We ran DFT (LDA) on Hf-alloyed RP Sr$_{2}$TiO$_{4}$ (1 Ti → Hf per 4 f.u.) (stress-free P4/m crystal, undistorted RP cell directions, a no longer than b) (remark: the same calculation in PBEsol on the r2SCAN+rVV10 structure missed its lab check) and found that its ε$_{∞}$ along a is 4.85, its ion-clamped dielectric constant along b is 4.85 and its high-frequency dielectric constant along c is 4.68.